Computed values

- rhombohedral MgSc2GeO6 (R3, rhombohedral): r²SCAN average volume per atom 11 Å3/atom